DFT results

According to r²SCAN+D3(BJ), rhombohedral HgSbAs (space group R3m) has a volume of 29.1 Å³ per atom. According to HSE06+BSE, tetragonal SrPbMo₂O₈ (space group I4̄) (+1.6% strain applied along the [001] axis) has a binding energy of the lowest direct exciton of 1.124 eV, an energy of the lowest bright exciton of 3.707 eV and a refractive index at 589 nm with excitons of 2.260. According to DFT (r2SCAN), tetragonal BaAuAgGe₂ (space group I4̄m2) has a density of states within about 0.2 eV of the Fermi level of 0.345 states/eV per atom. At the hybrid DFT (HSE06) level, trigonal TiMnTe₄ (space group P3̄m1) shows a largest spin moment on one atom of 3.896 μB. According to DFT (r2SCAN), monoclinic Nb₄Pd₄Si₃Ge (space group Pm) has a density of states within about 0.4 eV of the Fermi level of 0.535 states/eV per atom. At the DFT (PBEsol) level, monoclinic NpSi₂ (space group C2/c) (+3.6% strain applied along the [010] axis) (remark: doubtful) shows an energy relative to the unstrained cell of 14.99 meV/atom. At the hybrid DFT (HSE06) level, rhombohedral MgSc₂SiS₆ (space group R3̄) shows a bulk modulus of 71 GPa. According to DFT (PBEsol), Sr4Ni3P (space group Pmm2) has a bulk modulus of 37 GPa. At the GLLB-SC level, orthorhombic SnMgSe₂ (space group Pmc2₁) shows a calculated band gap of 3.22 eV. At the sX-LDA level, a 2D slab of GeBiSbS₄ shows a calculated smallest direct gap of 0.629 eV. According to DFT (r2SCAN), orthorhombic Sr₂Os₄GeP₃ (space group Amm2) (under 9 GPa) has a longest distance from Os to its first shell of neighbours of 2.450 Å and a change in volume of -8.556 %. According to DFT (PBEsol), trigonal KZnInCl₆ (space group P312) has a density of 2.920 g/cm³, a mean distance to the nearest neighbour of 2.531 Å, a lattice constant a of 6.424 Å, a lattice constant c of 6.876 Å and a mean distance from the K site to its 6 nearest neighbours of 3.111 Å. According to DFT-LDA, tetragonal Li₂PbNb₂O₇ (space group I4/mmm) (remark: doubtful: it includes the strain energy of another functional's geometry) has a formation energy of -2.64 eV per atom. According to DFT (PBEsol), orthorhombic MnFe₄Pt₃Pd₄ (space group Pmmm) (remark: not the ground state; doubtful: it relaxed to a cell whose proportions differ from the given one's by over 8%) has a formation energy of -0.12 eV per atom. According to HSE06+D3, monoclinic SiF₄ (space group C2/c) ((001) plane strained biaxially by +1%) has a lattice constant a of 9.094 Å, a lattice constant b of 4.469 Å, a lattice constant c of 8.439 Å, a density of 2.263 g/cm³, a mean distance to the nearest neighbour of 1.564 Å and a shortest distance from F to its first shell of neighbours of 1.564 Å. In experiments on unstrained SiF4 (cubic, I-43m), the density is 2.12 g/cm³. At the DFT (r2SCAN) level, Li5PSe (space group P4/mmm) shows a volume of 15.0 Å³ per atom. At the DFT-LDA level, cubic In₆Ga₂N (space group Fm3̄m) (using the Sc₆Ga₂N cell parameters) shows a calculated band gap of 0.00 eV. According to TM, trigonal Ru₇PtNi₂ (space group P3m1) has a density of states within about 0.2 eV of the Fermi level of 1.060 states/eV per atom. According to hybrid DFT (HSE06), monoclinic BiSbSe₃ (space group Pm) (remark: doubtful: it includes the strain energy of another functional's geometry) has an energy relative to the P21/m order of -3.303 meV/atom. At the PET-OMat-S (machine-learned potential) level, rhombohedral Ca₂Ni₃P (space group R3̄m) shows a shear modulus (Hill average) of 37.03 GPa, a Young's modulus (Hill average) of 97.91 GPa, an elastic constant C11 of 166.7 GPa, an elastic constant C12 of 59.57 GPa, an elastic constant C13 of 59.63 GPa and an elastic constant C33 of 137.3 GPa. According to GLLB-SC, hexagonal BaS (space group P6₃/mmc) has a calculated smallest direct gap of 4.341 eV. As measured, BaS (NaCl structure, Fm-3m) has a smallest direct gap of 3.94 eV (2 K, at X). At the DFT (r2SCAN) level, trigonal AgSnSb (space group P3m1) ((0001) plane strained biaxially by +1%) shows a density of states within about 0.2 eV of the Fermi level of 0.436 states/eV per atom, a mean Fermi velocity of 8.448 10⁵ m/s, an energy relative to the unstrained cell of 0.313 meV/atom and a mean in-plane stress, positive in tension of 0.299 GPa. According to hybrid DFT (HSE06), rhombohedral ZrTiV₃Ni (space group R3m) has a formation energy of -0.08 eV per atom. According to PBEsol+DMFT, Zr2NiAsP (space group P63/mmc) has a largest lasting moment of a d shell in the paramagnet of 0.025 μB, a largest instantaneous moment of a d shell of 0.967 μB and a mass enhancement of the quasiparticles of 1.024.